Calculated properties

Compound & Symmetry & Case & Functional & Calculated occupied-unoccupied gap [eV] \\
\hline
Fr2NaTlCl6 & Fm-3m, no. 225 & - & hybrid DFT (HSE06) & 3.201 \\
Sr2PtNiO6 & R-3, no. 148 & V_Sr^×, 40-atom supercell & optPBE-vdW & 0.000 \\
Sn6GeSi5 & P3m1, no. 156 & V_Sn^× (site 4 of 6), 36-atom supercell & DFT-PBEsol & 0.000 \\
Sr2Ag2ZrS5 & C2/m & neutral Zr-on-Sr antisite, 30-atom cell & DFT-PBEsol & 0.343 \\